DFT results

Se–Ga in 8 µm of silicon, doped to 3e14 cm⁻³; VASP (PBE, one k-point); energy of the first level with respect to the valence band maximum (VBM): 0.707 eV; trap depth Ec − Et of the last level: 0.448 eV; log10 of the dark current per unit area: -16.7 A/cm²